Ge(110) slab with H atoms on the remaining surface sites, band of the Si-C stretch of CH3 bonded to Si (mixed with the wag of SiH2 bonded to C and Ge; one mode per cell) at the reacting site after the step SiH3CH3(g) → SiH2CH3* + H* (at two bonded surface atoms (bare Ge and bare Ge)), 1.4 nm² cell by r2SCAN+rVV10 (remark: the product may have lower forms) -> harmonic frequency ω 706 cm^-1, harmonic wavenumber after deuteration (H → D) 631 cm^-1
freestanding HfO2 membrane with (101) faces and 8 cation layers, derived from the polar oIII polymorph (Pca2_1), polar axis c, with 1 HCl taken up on each face per 36 Å² cell by r2SCAN+rVV10 (remark: not checked against measurements; it may have no barrier to the lower form; only metastable) -> mean metal–ligand bond distance ⟨d⟩ in metal layer 1 numbered from the positive polar face 2.120 Å, mean metal–ligand bond distance ⟨d⟩ in metal layer 2 numbered from the positive polar face 2.113 Å, mean metal–ligand bond distance ⟨d⟩ in metal layer 3 numbered from the positive polar face 2.125 Å, mean metal–ligand bond distance ⟨d⟩ in metal layer 4 numbered from the positive polar face 2.118 Å, mean metal–ligand bond distance ⟨d⟩ in metal layer 5 numbered from the positive polar face 2.118 Å, mean metal–ligand bond distance ⟨d⟩ in metal layer 6 numbered from the positive polar face 2.121 Å
gaseous CF2CH2OH by ωB97M-V//ωB97X-D3(BJ) (remark: not checked against measurements) -> first adiabatic ionization energy 7.74 eV
amorphous indium gallium oxide with an atomic In:Ga ratio of 1:1, O atom (bonded to 1 In and 2 Ga; 3.08 Å from the defect) at an O vacancy (charge 0; the missing O was bonded to 1 In and 2 Ga; nearest metals Ga at 1.5 Å, Ga at 1.6 Å, In at 2.3 Å, In at 3.5 Å and Ga at 3.6 Å) by HSE06 on r2SCAN geometries (remark: such values missed their lab check; a learned potential made the glass; includes a lasting rearrangement of the glass) -> oxygen-17 quadrupolar coupling C_Q 5.08 MHz
amorphous indium zinc oxide with an atomic In:Zn ratio of 5:1, In atom (bonded to 6 O; 3.20 Å from the defect) at an O vacancy holding two H (charge +2; as one H on metal and a hydroxyl; the missing O was bonded to 4 In and 1 Zn; nearest metals Zn at 2.0 Å, In at 2.3 Å, In at 2.6 Å, In at 2.7 Å and In at 2.8 Å) by r2SCAN (remark: not checked against measurements; a learned potential made the glass; without the cell's charged background, about 0.2 eV higher per unit of positive charge; with the core hole its sign may differ) -> initial-state chemical shift of the In 1s binding energy from its mean in the defect-free film 0.19 eV, initial-state contribution to the In 1s binding energy shift, referenced to the same atom with no defect present -0.12 eV
amorphous In-Ga-Zn oxide (In:Ga:Zn = 2:1:2), O atom (bonded to 2 In and 2 Zn at 1.98 to 2.12 Å), defect-free, quenched sample 2 by r2SCAN (remark: such values missed their lab check; a learned potential made the glass) -> oxygen-17 quadrupolar coupling C_Q 3.15 MHz, quadrupolar asymmetry parameter η_Q 0.73
carbon-doped oxide (SiCOH) with two CH3 for every three Si (amorphous Si27C18O45H54 model), reaction Si-CH3 + HCl → Si-Cl + CH4 of one molecule with one Si-CH3 bond, at one 1.84 Å bond picked as typical, with the attacked Si bonded to 3 O and 1 C, and the leaving C to 3 H and 1 Si at angles of 111°, 111° and 111° to the bond by PBE0-D3(BJ) on r2SCAN+rVV10 geometries (remark: the same calculation in r2SCAN+rVV10 missed its lab check on reaction energies; the glass is a bond-switching model) -> net reaction energy (zero at infinitely separated molecule and glass, byproduct evolved as free gas, exothermic negative) -1.03 eV
rutile phase of TiO2, (100) film clamped to the lattice of SnO2, space group Pnn2 by PBEsol (remark: not checked against measurements) -> lowest zone-center optical phonon frequency of the 24-atom cell without LO-TO splitting 52 cm^-1, Gamma-point frequency of the top optical branch (24-atom cell, nonanalytic term omitted) 838 cm^-1
Si-O scission intermediate (SiO2 model cluster: Si(OH)3-OSi(OH)3, etchant: HCl, solvent: water), 3 further explicit waters, etchant at 1 mol/L, its parts already together, associative path; at this point: adduct by ωB97M-V/SMD//B3LYP-D4 -> Wiberg bond index (WBI) for the Si-O bond to the departing group 0.43, IAO-derived charge of the silicon center 1.79 e, IAO partial charge of the leaving oxygen atom -0.87 e, Wiberg index of the Si–Cl bond just formed 0.53
amorphous SiO2 with 4.1 OH/nm², bis(ethylcyclopentadienyl)ruthenium adsorbed on a full inhibitor layer of tris(dimethylamino)(methyl)silane (bound by SiMe(NMe2)3 + H* → SiC5H15N2* + C2H7N; 1.4 per nm²), 1.45 nm² cell by transition-state theory on r2SCAN+rVV10 (remark: not checked against measurements; one patch of a glass that a learned potential made; the slab has a lower form; with estimated vibrations) -> E_a(molecular desorption, 250 °C) in the Arrhenius rate law 0.79 eV, log10 of the frequency factor for molecular desorption in s⁻¹ at 250 °C 18.2, log10(k_des/s⁻¹) for molecular desorption at 150 °C 8.9, log10(k_des/s⁻¹) for molecular desorption at 250 °C 10.7, log10(k_des/s⁻¹) for molecular desorption at 350 °C 11.9
a-SiC:H (42 at.% H, Si40C44H60), reaction Si-C + H2O → Si-OH + H-C of one molecule with one Si-C bond, at one 1.91 Å bond picked for a low product, with the attacked Si bonded to 1 H and 3 C, and the leaving C to 1 H and 3 Si at angles of 101°, 103° and 131° to the bond by transition-state theory on r2SCAN+rVV10 (remark: not checked against measurements; the glass is a bond-switching model; may be several orders of magnitude too high; no tunnelling or back reaction) -> log10 of the rate constant in s⁻¹ from the pre-reaction complex at 25 °C -10.9, log₁₀ of the pseudo-first-order rate constant per bond in s⁻¹, in equilibrium with gas at 1 bar and 25 °C -15.6
short-circuited TaN(110)/Hf0.5Zr0.5O2(001)/TaN(110) capacitor with a ferroelectric Pca2_1 film, 8 cation planes thick, ordered alloy, rock-salt TaN strained to fit the film, abrupt single-domain model, polarization counted from cubic fluorite by RPBE on r2SCAN+rVV10 geometries (remark: not checked against measurements) -> out-of-plane internal field E_int in the film (positive if parallel to the polarization) -3.4 MV/cm
Hf0.5Zr0.5O2 (polar orthorhombic Pca2₁) doped with Gd on 6.25% of the cation sublattice and charge-balanced by vacancies on 1.56% of O sites, clamped to the polar phase's (001) plane at -2% biaxial strain, in its own lowest orientation, one quasi-random Hf15Zr15Gd2O63 cell by r2SCAN+rVV10 -> effective coordination number of O 3.4, average bond distance of O to its bonded neighbors 2.138 Å
the reaction Sc(C2H4)Cl2* → ScCl2* + C2H4* on Al/Sc-terminated Al3Sc(111) by optB88-vdW//rev-vdW-DF2 (remark: the same calculation in rev-vdW-DF2 missed its lab check) -> activation barrier relative to the adsorbed reactant 0.38 eV
the reaction Ti(N(CH3)2)3(Cp)* → Ti(CH3NCH2)(N(CH3)2)2(Cp)* + H* on Si-terminated C54-TiSi2(111) by harmonic transition-state theory on optB88-vdW//rev-vdW-DF2 (remark: the same calculation in rev-vdW-DF2 missed its lab check on barriers; the barrier may be too low, as DFT didn't follow the whole path) -> log10 of the forward rate constant in s⁻¹ at 200 °C 2.0, log10 of the forward rate constant in s⁻¹ at 300 °C 3.9, log10 of the forward rate constant in s⁻¹ at 400 °C 5.2, log₁₀(k_−1/s⁻¹), reverse step, per site with θ = 1 for each reacting adsorbate, T = 300 °C 5.3, log10 of the fraction of gas-phase collisions with the surface that lead to reaction at 300 °C -5.2
gas-phase dissociative ionization e⁻ + TMDSO → (CH3)2SiHOSiH(CH2)CH3⁺ (rearranged) + H + 2 e⁻, parent molecule: 1,1,3,3-tetramethyldisiloxane by PBE0-D3(BJ)//ωB97X-D3(BJ) (remark: not checked against measurements) -> thermochemical threshold at 0 K 9.67 eV
free pair of neutral helium atoms, lowest electronic state found, spin-unrestricted by scalar-relativistic r2SCAN (remark: spin-contaminated, so the true ground state's may differ) -> number of excess majority-spin electrons at a distance of 0.1 Å 0.00, number of excess majority-spin electrons at a distance of 0.125 Å 0.00, number of excess majority-spin electrons at a distance of 0.15 Å 0.00, number of excess majority-spin electrons at a distance of 0.2 Å 0.00, number of excess majority-spin electrons at a distance of 0.35 Å 0.00
substrate-free ZrO2 film 5 cation layers thick, cut parallel to the (-111) plane of the monoclinic P21/c crystal, with 2 × (O replaced by 2 F) on each face per 44 Å² cell by LDA on r2SCAN+rVV10 geometries (remark: not checked against measurements) -> surface energy γ (mean of both faces, relative to the crystal and free HF and H2O at 0 K) -0.25 J m⁻², total energy referenced to the monoclinic (P21/c) bulk crystal and isolated HF and H2O at T = 0 K -70.4 meV per cation, surface reaction energy for HF on the bare film, per O swapped for 2 F with H2O eliminated (negative if downhill) -2.144 eV, absolute electrostatic potential energy difference between the vacuum regions on either side of the slab 0.72 eV
gas-phase reaction AlH2(CH3) → AlH + CH4 by r2SCAN+rVV10//PBE0-D3(BJ) (remark: the same calculation in ωB97M-V missed its lab check on main-group barriers) -> ΔH‡(298 K), single step 286.1 kJ mol⁻¹
a-In–Ga–Zn–O with cation ratio In:Ga:Zn = 1:3:6, H atom (of a hydroxyl; nearest O at 1.020 and 1.54 Å; its O has Zn at 1.94 Å (which has 4 O), Zn at 2.03 Å (5 O), Zn at 2.07 Å (4 O)) at interstitial H (charge +1; as a hydroxyl; nearest metals Zn at 2.2 Å, Zn at 2.4 Å, Zn at 2.4 Å, Ga at 2.6 Å and Zn at 2.8 Å) by LAK on r2SCAN geometries (remark: such values missed their lab check, which had only other elements; a learned potential made the glass; includes a lasting rearrangement of the glass) -> ²H quadrupole coupling constant C_Q 0.145 MHz, quadrupolar asymmetry parameter η_Q 0.06
In2O3 with an amorphous structure, O atom (bonded to 4 In at 2.08 to 2.37 Å), defect-free, quenched sample 2 by HSE06 on r2SCAN geometries (remark: such values missed their lab check; a learned potential made the glass) -> oxygen-17 quadrupolar coupling C_Q -2.93 MHz
orthorhombic Ni2Si (Pnma), tungsten on the silicon site by r2SCAN (remark: not checked against measurements) -> defect formation energy relative to the lowest-energy W site at the Ni-rich limit where a native defect becomes spontaneous 0.00 eV, defect formation energy relative to the lowest-energy W site at the Si-rich limit where a native defect becomes spontaneous 3.06 eV, relative formation energy of W (most stable site = 0) at chemical potentials midway between the two limits 1.38 eV
protonolysis reaction RhCl(PF3)2(g) + CH3OH(g) → Rh(CH3O)(PF3)2(g) + HCl(g) by ωB97X-D3(BJ) -> first reactant's reacting Rh–Cl bond length 2.26 Å, Mayer bond order (MBO) of the reactive Rh–Cl bond in the first reactant 0.86, Hirshfeld partial charge on the Rh atom of the first reactant 0.13 e, bond distance d(H–O) (reactant 2, reacting bond) 0.96 Å, Mayer bond order of the second reactant's reacting hydrogen–oxygen bond 0.98
O vacancy near the o-Hf0.5Zr0.5O2(100)/a-SiO2 interface, 3.0 Å into the orthorhombic Hf0.5Zr0.5O2 from interface 1, at a site bonded to 2 Hf + 2 Zr, Fermi level at the VBM of orthorhombic Hf0.5Zr0.5O2, against O2 molecules by r2SCAN (remark: one site in one model; not checked against measurements) -> formation energy of the +1 charge state 3.13 eV, formation energy of the 0 charge state 6.54 eV, formation energy of the -1 charge state 10.77 eV, formation energy of the -2 charge state 15.09 eV
Br in place of one Si atom in the top plane of the Si-terminated IrSi(011) surface, axes b < a < c, Br relaxes off the site by r2SCAN+rVV10 on rescaled rev-vdW-DF2 geometries (remark: the same calculation in rev-vdW-DF2 missed its lab check on pure metals; reference state: a whole plane shifted sideways, so it may depend on the slab's size) -> energy change on moving the impurity to this site from an equivalent site 4.5 Å below the surface -3.23 eV
splitting of SiFCH3* into co-products CH3* and SiF* on the (111) face of iridium by r2SCAN+rVV10//rev-vdW-DF2 (remark: not checked against measurements) -> energy change of the surface reaction, each species adsorbed on its own -0.24 eV
SiH2(CH3)2 adsorbed on Ni(111) by rev-vdW-DF2 (remark: this method missed its lab check; some starts fell apart, so it may be short-lived) -> adsorption energy (negative values indicate binding) -0.31 eV, formation energy referenced to gas-phase CH4, SiH4 and H2 0.16 eV
amorphous Al2O3 with 7.2 OH groups/nm², O atom (bonded to C) of intact adsorbed RuCpEt(CO)2, coverage 0.90 per nm² by PBEsol ΔSCF on r2SCAN+rVV10 geometries (remark: its lab check passed, but had no case like this; one small patch, and a learned potential made the glass; the surface is metastable, as it has a lower form) -> O 1s core-level binding energy (CLBE, from the surface's pre-adsorption vacuum level, aligned to one measured peak) 538.72 eV, binding energy offset of the oxygen 1s photoemission peak from the substrate's own peak 2.68 eV
single W adatom on monolayer h-BN by PBEsol (remark: the same calculation in r2SCAN+rVV10 missed its lab check on barriers) -> adatom migration barrier for hopping in the most favorable direction 0.036 eV
SiC (F-43m), recoiling C atom, bonded to 4 Si, 184-atom cell at 0 K, kicked along [-0.08 -1 -0.75], 33° from pointing at a bonded neighbour, on a line that passes 0.5 Å from the C atom 3.0 Å ahead by r2SCAN molecular dynamics (remark: not checked against measurements; the damage lies in a narrow window, as a stronger kick left none; from the kinematics of one head-on collision with a free atom) -> lowest H ion impact energy that can deliver the threshold recoil for any residual damage 99.4 eV, lowest He ion impact energy that can deliver the threshold recoil for any residual damage 37.9 eV, lowest B ion impact energy that can deliver the threshold recoil for any residual damage 28.5 eV, lowest F ion impact energy that can deliver the threshold recoil for any residual damage 29.9 eV, lowest Ar ion impact energy that can deliver the threshold recoil for any residual damage 39.9 eV, lowest As ion impact energy that can deliver the threshold recoil for any residual damage 59.6 eV
gaseous Nb(NtBu)Br2⁺, cation of: dibromo(tert-butylimido)niobium by ωB97M-V//ωB97X-D3(BJ) -> multiplicity of the electronic ground state 1
Rh (Fm-3m), Re on Rh's site next to a vacancy of Rh, in the lowest form on its migration path by r2SCAN (remark: a rival form or path lies close; the same calculation in PBEsol missed its lab check) -> defect relaxation volume -4.2 Å3